First-principles data

formula  symmetry  system  theory  remark  result  measured
V3Cr  C2/m  -  PBEsol  -  DOS near EF (about ±0.4 eV) 1.223 states/eV per atom; arithmetic mean of the Voigt and Reuss shear moduli 37.91 GPa; Hill Young's modulus EH 107.4 GPa; Poisson's ratio (Voigt–Reuss–Hill average) 0.417; polycrystalline P-wave velocity 6.241 km s⁻¹; polycrystalline shear wave velocity 2.354 km s⁻¹  -
Ti3Ir2Zn3  P-62m  (10-10) surface, 12.0 Å film  HSE06  -  work function Φ 3.98 eV  -
La₂Ir₃CoSi₄  P4̄m2  Ba_La, 1 out of 6  GAM  -  DOS near EF (about ±0.4 eV) 0.539 states/eV per atom  -
Au₄In₂Sb  R3̄m  (101̄1)-oriented surface, 9.3 Å thick  LDA  doubtful: the cells may differ in a second way, such as a distortion that only some of them made, so their differences needn't come from the stated change  work function Φ 4.72 eV  -
CuO  P4₂/mmc  Br_O, 1 out of 16  PBEsol  doubtful: a missing or small moment may come from starting with too little spin, or none  DOS near EF (about ±0.4 eV) 0.561 states/eV per atom  -
BeHgS2  R3m  (11-20) surface, 3.7 Å film  HSE06  -  surface energy σ 0.07 J/m^2  -
Cd3S2Te  P63mc  neutral Cd-on-Te antisite, 48-atom cell  HISS  doubtful: the moment doesn't fit the electron count, so bands are partly filled on this k-mesh  total spin magnetic moment of the cell 1.5 μ_B; maximum site-projected spin moment 0.142 μ_B  -
Sn₃Si₄  C2/m  neutral Snᵢ, Si-rich environment, 42 atoms per supercell  r²SCAN+SOC  doubtful: it includes the strain energy of another functional's geometry  formation energy E_f 3.10 eV  -
CdCN2  R-3m  -  RS-DDH  -  computed largest energy gap near the Fermi level 4.303 eV; computed energy separation between the highest filled and lowest empty states 4.303 eV  -
stannite Cu2CdGeSe4  I-42m  Au substituting for Cu, 25% Au  HSE06  -  computed largest energy gap near the Fermi level 0.687 eV; computed energy separation between the highest filled and lowest empty states 0.687 eV  undoped Cu2CdGeSe4 (stannite, I-42m): band gap = 1.29 eV (300 K, indirect)
Sn4SSe7  Cm  -  SCAN  doubtful  conduction-band effective mass 0.34 mₑ  -
IrCo₂Pt  P4/nmm  (100)-oriented surface, 3.7 Å thick  r²SCAN  -  net spin moment 1.35 μ_B/atom  -
RbLiCrO₄  P6₃  -  evGW@r²SCAN  -  computed largest energy gap near the Fermi level 7.348 eV; computed energy separation between the highest filled and lowest empty states 7.348 eV  -
Nb2Ru  P-3m1  (10-10) surface, 3.9 Å film  HSE06  doubtful: it includes the strain energy of another functional's geometry  surface energy σ 2.75 J/m^2  -
Hf₃AlC  Cmcm  -  HSE06  -  computed bandgap energy 0.00 eV  -
Al2PAs  P3m1  neutral As vacancy (site 4 of 4), 64-atom cell  TPSSh  -  computed energy separation between the highest filled and lowest empty states 0.000 eV  -